Computed values

When a (100) slab of tetragonal LaAg2Al2 in P4/nmm (6.6 Å film) is calculated with r²SCAN+D3(BJ)-ATM, the density of states within about 0.2 eV of the Fermi level is 0.779 states/eV per atom.
We ran LDA on a (110)-oriented film of VRu (about 8 Å thick, with Cu for the outermost Ru) and found that its density of states within about 0.2 eV of the Fermi level is 1.356 states/eV per atom, its spin polarisation near the Fermi level is 12.46 % and its largest spin moment on one atom is 1.473 μB.
When Cd2SnGeAs4 in I-42m is calculated with r²SCAN+D3(BJ)-ATM, the density of states within about 0.2 eV of the Fermi level is 0.065 states/eV per atom.
When the (10-10) surface of CaVGe3 in P63/mmc (21.3 Å film) is calculated with GGA-PBEsol, the density of states within about 0.2 eV of the Fermi level is 0.357 states/eV per atom.
We ran MS-B86bl on the (010) surface of Ca3Pd2Au in Cmmm (7.4 Å film) and found that its density of states within about 0.2 eV of the Fermi level is 0.419 states/eV per atom.
When a (001)-oriented film of Sc2GaSn3 (about 8 Å thick (on the ordered crystal's own axes), with Al for the outermost Sn) is calculated with r²SCAN (remark: doubtful), the density of states within about 0.2 eV of the Fermi level is 0.964 states/eV per atom.
We ran GGA-PBEsol on a (110) slab of tetragonal Nb5S2 in I4/mmm (11.8 Å film) and found that its density of states within about 0.2 eV of the Fermi level is 0.794 states/eV per atom.
We ran HISS on NbRu3Co2Al4 in P4mm and found that its density of states within about 0.2 eV of the Fermi level is 0.263 states/eV per atom.
When the (0001) surface of PtPd3Bi8 in R-3 (7.8 Å film) is calculated with r²SCAN+SOC (remark: doubtful), the density of states within about 0.2 eV of the Fermi level is 0.425 states/eV per atom.
We ran GGA-PBEsol on a (10-10) slab of trigonal Au3Bi5Sb in P31m (17.6 Å film) and found that its density of states within about 0.2 eV of the Fermi level is 0.503 states/eV per atom.
We ran HSE03 on a (11-20) slab of rhombohedral Ti4CuAl3 in R3m (4.3 Å film) (remark: doubtful: the k-mesh, or the interpolation on it, may be too coarse) and found that its density of states within about 0.2 eV of the Fermi level is 0.726 states/eV per atom.
We ran SCAN+rVV10 on a (001) slab of monoclinic CaAuGa in C2/m (10.7 Å film) and found that its density of states within about 0.2 eV of the Fermi level is 0.377 states/eV per atom.